LiSrAl3N4 (strontium lithium aluminum nitride) [P-1, triclinic] by r2SCAN+rVV10 -> cohesive energy 5.19 eV per atom